PBEsol at r2SCAN's lattice gives an O–H defect pair (O(N)–H(i)) in wurtzite gallium nitride (space group No. 186) (charge 0, Cs symmetry, local vibrational mode: the highest of 4) a ν_harm of 1718 cm^-1.